Simulation summary

Zr2Rh2InGa [Amm2]
functional: HSEsol
remark: doubtful: it includes the strain energy of another functional's geometry
mixing energy relative to ZrRhGa and ZrRhIn in the P-6m2 structure: 24.79 meV/atom